Computed values

The reaction [CH3S]* + MoCl5 → Cl* + [CH3S]MoCl4 at a full inhibitor layer of methanethiol (bound by MeSH + OH* → CH3S* + H2O; 4.5 per nm²) on amorphous Al2O3 with 7.2 OH per nm² (1.11 nm² cell, gas at 10 Pa) was studied in transition-state theory on r2SCAN+rVV10 (remark: not checked against measurements; from a constrained structure, not a true saddle; one patch of a glass that a learned potential made; the products lie above the transition state; the slab has a lower form; with estimated vibrations), where its Arrhenius parameter Ea for the rate constant from the adsorbed state at 400 °C equals 0.32 eV, its log10 of the pre-exponential factor for the reaction from the adsorbed state in s⁻¹ at 400 °C equals 13.2, its decadic logarithm of the rate coefficient in s⁻¹ for reaction out of the adsorbed state at 400 °C equals 10.8 and its log10 of the reactive sticking coefficient at 400 °C equals 0.0.
Within B2GP-PLYP-D3(BJ)//ωB97X-D3(BJ), the gas-phase ion-pair formation e⁻ + SiH(CF3) → SiH⁺ + CF3⁻ + e⁻ (remark: not checked against measurements) is found to have a minimum energy thermochemically required for the reaction at 0 K of 9.15 eV.
Within r2SCAN+rVV10, the ligand transfer F* + Si(CH3)4 → CH3* + SiF(CH3)3, which hands CH3 to a top Hf atom (originally bonded to 5 F and 1 O) on amorphous HfO₂ with 6.7 F/nm² (1.19 nm² cell) (remark: one patch of a glass that a learned potential made; the surface is metastable, as it has a lower form) is found to have a ΔE_ZPE for the barrier measured from the adsorbed state of -0.03 eV, a zero-point energy correction to the transition-state energy, relative to the separated reactants of -0.03 eV, a zero-point energy change upon adsorption prior to reaction of 0 eV and a ΔE_ZPE for the reaction, from isolated reactants to isolated products of -0.03 eV.
Within r2SCAN+rVV10 on rescaled rev-vdW-DF2 geometries, the H_Ni defect 0.3 Å beneath the Ni/Si-terminated (111) surface of NiSi (axes b < a < c, H sits at the side of the vacancy, whose formation is included) (remark: the same calculation in rev-vdW-DF2 missed its lab check on pure metals) is found to have a substitution energy (H taken from gaseous ½ H2, Ni returned to ferromagnetic solid Ni) of 0.90 eV and an energy change on moving the impurity to this site from an equivalent site 4.0 Å below the surface of -1.61 eV.
Within RPBE-D3//r2SCAN+rVV10, the SiH₂Cl₂/amorphous InGaZnO₄ adsorption system with a bare substrate (coverage 0.86 per nm², reacted: split into SiH2Cl (on O and Zn) and Cl (on Ga), 1 Si-Cl bond opened) (remark: not checked against measurements; one small patch, and a learned potential made the glass; other products may be lower) is found to have a reactive adsorption energy E_ads vs. gas-phase adsorbate (more negative = stronger binding) of -2.40 eV.
Within r2SCAN+rVV10//rev-vdW-DF2, the reaction 13/3 Al(CH3)3(g) + TiI4(g) + 13/2 H2(g) → Al3Ti(s) + 4/3 AlI3(g) + 13 CH4(g) (remark: this method missed its lab check, putting depositions too far uphill) is found to have a reaction energy (electronic) of -10.22 eV, a reaction free energy at 200 °C with each gas at 1 bar of -9.35 eV, a reaction free energy at 300 °C with each gas at 1 bar of -9.39 eV and a reaction free energy at 400 °C with each gas at 1 bar of -9.39 eV.
An In atom (bonded to 5 O at 2.11 to 2.27 Å) in amorphous ternary oxide containing indium and zinc in a mole ratio of 1 to 3 (defect-free, quenched sample 4) was studied in r2SCAN with semicore states (remark: such values missed their lab check, which had only other elements; a learned potential made the glass), where its ¹¹⁵In C_Q equals 273 MHz.
Within LAK + Boltzmann transport with a constant mean free path, cubic copper diselenide (r2SCAN structure) (remark: not checked against measurements) is found to have a relative resistivity change in a transverse magnetic field (orbital effect, averaged over three axes, B times mean free path of 100 T nm) of 0.74 %, a relative resistivity change in a transverse magnetic field (orbital effect, averaged over three axes, B times mean free path of 1000 T nm) of 24 %, a longitudinal orbital MR ratio [ρ(B) − ρ(0)]/ρ(0) at Bℓ = 100 T nm, three-axis mean of 0.30 % and a longitudinal orbital MR ratio [ρ(B) − ρ(0)]/ρ(0) at Bℓ = 1000 T nm, three-axis mean of 4.9 %.